DFT results

Q: What does Boltzmann equation in PET-OMat, on a structure that the potential relaxed and DFT didn't give for V₁₅F₃₂ [P1̄] (temperature: 300)?
A: The average fractional linewidth Γ/ω at T = 300 K from the phonon BTE with an ML potential is 1.36 %, the coherence fraction κC/κL at 300 K (MLIP, BTE) is 13.33 %, the MLIP-BTE ratio of four-phonon to total scattering for heat-conducting modes at T = 300 K is 5.4 % and the κ-weighted median phonon MFP (MLIP, BTE, 300 K) is 29.4 nm.

Q: What does r2SCAN+rVV10 give for Li₂ThP₂ [P3̄m1]?
A: The D_calc is 4.97 g/cm^3, the ΔE vs. competing phases is -25 meV per atom and the cohesive energy is 4.55 eV per atom.